An O atom (bonded to 1 In and 3 Zn; 2.63 Å from the defect) at interstitial H (charge -1; as H on metal; nearest metals In at 1.9 Å, Zn at 2.1 Å, Ga at 2.1 Å, Zn at 2.3 Å and In at 3.1 Å) in InGaZnO<sub>4</sub> in the amorphous state was studied in HSE06 on r²SCAN geometries (remark: such values missed their lab check; a learned potential made the glass; usually not the lowest form at this charge), where its electric quadrupole coupling constant C_Q of the O-17 nucleus equals -2.50 MHz.